Calculated properties

PET-OMat-S (machine-learned potential) run on RhCuNi2Pd2 (space group I4mm) finished: heat of formation = 0.0 eV/atom
vdW-DF3-opt2 run on orthorhombic Ir₄SiGe (space group Pmn2₁, orthorhombic) (remark: doubtful: it includes the strain energy of another functional's geometry) finished: heat of formation = -0.3 eV/atom
RPA@r²SCAN run on cubic B₄As₃P (space group P4̄3m, cubic) finished: heat of formation = -0.2 eV/atom
DFT (r2SCAN) run on monoclinic ZrSn₂PtSe₈ (space group C2, monoclinic), two-dimensional crystal, layer count 1 (remark: doubtful: it includes the strain energy of another functional's geometry) finished: heat of formation = -0.7 eV/atom